GaAs (space group F4̄3m), Si on As's site at the Ga core of the perfect 60° dislocation, Burgers vector 1/2⟨110⟩, line along ⟨110⟩, glide plane (111), core structure: glide set, with a 5/7 ring and a single period, one defect per 16.0 Å of line by r2SCAN → distance from Si to its nearest atom (at the core, charge -1) 2.39 Å, Löwdin charge of Si (at the core, charge -1) -0.05 e, distance of its best site from the core's centre (charge -1) 3.4 Å, excess Voronoi volume of its best site in the clean core (charge -1) 15.2 %